Calculated properties

DFT-LDA predicts that O5 Ta1 V1 (space group Pmc2$_{1}$) ((001) biaxial strain, ε = +4.5%) has an electron effective mass m* of 1.36 m_e.
DFT-LDA gives Pb3 S2 Te1 (space group P$\bar{3}$m1) (P3m1 ordering, 17% unlike pairs) (remark: doubtful: it includes the strain energy of another functional's geometry) a formation energy from the elements of -0.49 eV/atom.
GGA-PBEsol predicts that MnNi6Ga (space group P4/mmm) (-0.8% uniaxial strain along [001]) has a strain energy of 0.322 meV atom⁻¹ and a longitudinal stress in uniaxial tension (+) or compression (−) of -1.140 GPa.
HSE gives Ga1 Pd6 Zr1 (space group Amm2) a DOS near E$_{F}$ (about ±0.4 eV) of 0.218 states/eV per atom.
AM05 gives Sn3SiC2 (space group P1) (at 5 GPa) a DOS near E$_{F}$ (about ±0.2 eV) of 0.146 states/eV per atom.
PET-OMat-S (machine-learned potential) predicts that AgCo4Ni3 (space group P3m1) has a min. optical phonon freq. at Γ (imag. as negative) of 47.10 cm^-1.
RS-DDH predicts that Cr1 K3 O8 (space group I$\bar{4}$2m) has a largest atomic spin magnetic moment of 1.472 μB.
PET-MAD-S 1.6 (machine-learned potential) predicts that C1 Hf1 N1 V1 (space group R3m) has a min. optical phonon freq. at Γ (imag. as negative) of 156.5 cm^-1.
GGA-PBEsol predicts that MgCd2Hg2Te5 (space group I-4m2) (+2% uniaxial strain along [001], other dimensions held) has a strain energy of 2.047 meV atom⁻¹ and a longitudinal stress in uniaxial tension (+) or compression (−) of 0.973 GPa.
r²SCAN gives O9 Pb3 Ti2 Zr1 (space group Pm) (uniaxial strain ∥ [001]: +0.8%) a distance from Zr to its farthest first-shell neighbor of 2.423 Å and a mean transverse strain ε$_{trans}$ of -0.188 %.
r²SCAN+D3(BJ) predicts that Al1 Cl6 In1 (space group C2) has a theoretical band gap of 4.40 eV.
r²SCAN+SOC gives K3RhClF5 (space group Cm) a cell volume per atom of 21.1 Å³/atom.
MS0 gives Cd1 Mn1 Pd1 Ti1 (space group Pmmm) (+1.5% (010) biaxial strain, out-of-plane dimension fixed) (remark: doubtful) a DOS near E$_{F}$ (about ±0.2 eV) of 0.692 states/eV per atom, an average electron speed at the Fermi level of 3.863 10⁵ m/s, a spin polarization ratio near the Fermi energy of -16.05 % and a largest atomic spin magnetic moment of 3.461 μB.
PET-OMat-S (machine-learned potential) predicts that Mo3 Ti4 (space group I4/mmm) has an elastic modulus C$_{11}$ of 234.8 GPa, an elastic modulus C$_{12}$ of 103.4 GPa, an elastic modulus C$_{13}$ of 104.4 GPa, an elastic modulus C$_{33}$ of 170.9 GPa and an elastic modulus C$_{44}$ of -53.48 GPa.
HSE predicts that Be1 Cd2 S1 Se2 (space group Cm) has a ⟨d⟩ from the Be site to its 4 NNs of 2.245 Å.
r²SCAN predicts that Li1 Ni3 (space group I4/mmm) (remark: doubtful: it includes the strain energy of another functional's geometry) has a formation energy from the elements of 0.05 eV/atom.